First-principles data

transition-state theory on r2SCAN+rVV10 (no better than guessing on published processes) gives the initial uptake of bis(cyclopentadienyl)ruthenium after the inhibitor (dimethylamino)trimethylsilane (100 Pa; a full layer wherever it stays) on clean Ru(0001) surface versus an a-SiO2 surface with 4.1 OH groups per nm² (precursor partial pressure 10 Pa) (remark: this method missed its lab check on sticking probabilities; first steps on ideal surfaces, not a film's selectivity; one patch of a glass that a learned potential made; the slab has a lower form; this approach missed its lab check on selectivity; uptake on Ru(0001) may be too high; uptake on SiO2 may be too high) a log10 of the relative uptake rate on Ru(0001) versus SiO2 at 150 °C of 45.0 and a log10 of the relative uptake rate on Ru(0001) versus SiO2 at 250 °C of 37.3.